Calculated properties

r2SCAN+rVV10 run on Ag2InBSe4 in I-4, (102) surface finished: E_surf = 0.5 J m-2
r²SCAN run on CuFeSe₂ in P4̄2m, #111, (111) face (remark: may be polar) finished: E_surf = 0.6 J m-2
r²SCAN run on LaWBO₆ in P2₁, #4, (001) face finished: E_surf = 0.7 J m-2
r²SCAN run on ZrBeB in P6̄m2, #187, (101̄1) face finished: E_surf = 2.5 J m-2
r²SCAN run on Sc2Tc3Si4 in P21/c, (21-1) surface finished: E_surf = 2.0 J m-2
r²SCAN run on ZrCoGe in Pnma, (210) surface finished: E_surf = 1.9 J m-2
r²SCAN run on MnGa₇Al₂₄N₃₂ in Cm, #8, (100) face finished: E_surf = 2.2 J m-2
r2SCAN+rVV10 run on ZrGe₂ in Cmcm, #63, (131) face finished: E_surf = 1.5 J m-2